First-principles data

Ga3AlP3As [No. 8] ((001) biaxial strain, ε = +2.4%) was studied in DFT (PBE), where its energy relative to the unstrained cell equals 8.940 meV/atom and its mean in-plane stress, positive in tension equals 2.773 GPa.

TiAsCl [No. 156] ((0001)-plane biaxial strain: +3%, cell clamped out of plane) was studied in r²SCAN+rVV10, where its energy relative to the unstrained cell equals 13.91 meV/atom and its mean in-plane stress, positive in tension equals 3.398 GPa.

Ge3Hf3N8 [No. 174] ((0001) biaxial strain, ε = -1%) was studied in PET-OMat-S+D3(BJ) (machine-learned potential), where its energy relative to the unstrained cell equals 2.191 meV/atom and its mean in-plane stress, positive in tension equals -2.351 GPa.

Within DFT (PBE), a free-standing 2D crystal of BN (in-plane εxx = εyy = +3%) is found to have an energy relative to the unstrained cell of 48.68 meV/atom and a mean in-plane stress, positive in tension of 9.229 N/m.

AgCu2Sn [No. 25] (uniaxially strained by -1.5% along [001]) was studied in DFT (PBEsol), where its energy relative to the unstrained cell equals 0.779 meV/atom and its uniaxial stress, positive in tension equals -1.168 GPa.

Mg2SnSiO6 [R3] (+3.6% uniaxial strain along [0001], other dimensions held) was studied in DFT (PBE), where its energy relative to the unstrained cell equals 9.544 meV/atom and its uniaxial stress, positive in tension equals 8.389 GPa.

Y2Sc3N5 [No. 12] (under +3.6% shear between [001] and [010]) was studied in DFT (PBE), where its energy relative to the unstrained cell equals 6.839 meV/atom and its shear stress equals 4.731 GPa.

HfSnS2Se2 [Pm] (+0.8% biaxial strain in the (100) plane) was studied in PET-OMAD-S+D3(BJ) (machine-learned potential), where its energy relative to the unstrained cell equals 1.209 meV/atom and its mean in-plane stress, positive in tension equals 1.063 GPa.

Within DFT (PBEsol), a free-standing 2D crystal of In3Al2GaSe4Te2 (+3% uniaxial strain along the shortest lattice vector) is found to have an energy relative to the unstrained cell of 4.821 meV/atom and a uniaxial stress, positive in tension of 1.506 N/m.

Within SevenNet-l3i5+D3(BJ) (machine-learned potential), EuH2 [No. 62] ((001) biaxial strain, ε = -0.75%) is found to have an energy relative to the unstrained cell of 0.381 meV/atom and a mean in-plane stress, positive in tension of -0.631 GPa.

Within DFT (PBE), Cd2Hg2ZnTe5 [No. 160] ((0001) biaxial strain, ε = +1.5%) is found to have an energy relative to the unstrained cell of 3.012 meV/atom and a mean in-plane stress, positive in tension of 0.965 GPa.

Within PBE+D3, zinc-blende InN ((001) biaxial strain, ε = -4.5%) is found to have an energy relative to the unstrained cell of 29.75 meV/atom and a mean in-plane stress, positive in tension of -6.928 GPa.

Within SevenNet-l3i5 (machine-learned potential), SiO2 [Fddd] (+3.6% uniaxial strain along [001]) is found to have an energy relative to the unstrained cell of 5.300 meV/atom and a uniaxial stress, positive in tension of 3.560 GPa.

Within DFT (PBEsol), In2AlAs2Sb [No. 156] ((0001) biaxial strain, ε = -0.8%) is found to have an energy relative to the unstrained cell of 1.285 meV/atom and a mean in-plane stress, positive in tension of -0.902 GPa.

Within PET-OMat-S (machine-learned potential), Fe2Co2N [No. 123] ((001)-plane biaxial strain: -3.6%, cell clamped out of plane) is found to have an energy relative to the unstrained cell of 36.81 meV/atom and a mean in-plane stress, positive in tension of -15.28 GPa.

CaPbTi2O6 [No. 25] (-2.25% axial strain along [010] at fixed cross-section) was studied in CHGNet 0.3.0 (machine-learned potential) (remark: doubtful: it relaxed to a cell whose proportions differ from the given one's by over 8%), where its energy relative to the unstrained cell equals 2.995 meV/atom and its uniaxial stress, positive in tension equals -3.134 GPa.

CdZn6O7 [No. 44] ((010)-plane biaxial strain: +2.4%, cell clamped out of plane) was studied in MACE-MPA-0 (machine-learned potential), where its energy relative to the unstrained cell equals 11.86 meV/atom and its mean in-plane stress, positive in tension equals 5.820 GPa.

beta-Si3N4 [P63/m] (-2.4% biaxial strain in the (0001) plane, other dimensions held) was studied in MACE-MPA-0 (machine-learned potential), where its energy relative to the unstrained cell equals 23.53 meV/atom and its mean in-plane stress, positive in tension equals -15.51 GPa.

Within PET-OMat-S (machine-learned potential), InGaAl4N6 [P3m1] (-0.75% biaxial strain in the (0001) plane) is found to have an energy relative to the unstrained cell of 1.626 meV/atom and a mean in-plane stress, positive in tension of -3.030 GPa.

InAlPAs [No. 160] ((0001) biaxial strain, ε = +1%) was studied in GFN1-xTB (tight binding), where its energy relative to the unstrained cell equals 1.648 meV/atom and its mean in-plane stress, positive in tension equals 1.129 GPa.

CsKHCl [P4mm] (+2.4% uniaxial strain along [001]) was studied in DFT (PBEsol), where its energy relative to the unstrained cell equals 0.830 meV/atom and its uniaxial stress, positive in tension equals 0.370 GPa.

Within MACE-MPA-0 (machine-learned potential), Cd4SSe3 [Cm] (+1% uniaxial strain along [010]) is found to have an energy relative to the unstrained cell of 0.333 meV/atom and a uniaxial stress, positive in tension of 0.366 GPa.

ZrNbRu2Si2 [No. 6] (uniaxially strained by -1% along [100]) was studied in PET-MAD-S 1.6 (machine-learned potential), where its energy relative to the unstrained cell equals 1.175 meV/atom and its uniaxial stress, positive in tension equals -2.462 GPa.

Within DFT (PBE), a free-standing 2D crystal of SbAsN2 (in-plane εxx = εyy = +1.5%) is found to have an energy relative to the unstrained cell of 3.361 meV/atom and a mean in-plane stress, positive in tension of 1.140 N/m.